Formula & Case & Functional & Remark & d$_{min}$(Mo-O) across the interface [angstrom] & d$_{min}$(Mo-Si) across the interface [angstrom] & d$_{min}$(Si-O) across the interface [angstrom] & Shortest Si-Si distance across the interface [Å] \\
\hline
the coincidence interface of tetragonal MoSi2(110) with O-terminated α-quartz SiO2(0001) & matched at 9:7 surface cells, rotated by 19°, SiO2 strained by 4.4% and 4% & r2SCAN & an idealized interface; the partner is strained, as a thick film wouldn't be; a lower structure may exist; the partner has distorted & 1.95 & 3.43 & 1.62 & 2.95 \\